According to HSE06 on r²SCAN geometries, a Zn atom (bonded to 4 O; 1.94 Å from the defect) at an O vacancy (charge +2; the missing O was bonded to 1 In, 1 Ga and 1 Zn; nearest metals Zn at 1.9 Å, In at 2.2 Å, Ga at 2.5 Å, Ga at 3.2 Å and Ga at 3.3 Å) in low-density amorphous structure of InGaZnO4 at 4.75 grams per cubic centimetre (remark: such values missed their lab check; a learned potential made the glass) has a quadrupole coupling C_Q of ⁶⁷Zn of 23.4 MHz.